First-principles data

Task: estimate the AM05 result for cubic Cl₆Cs₂CuIr (Fm3̄m).
Answer: calculated electronic band gap 0.2 eV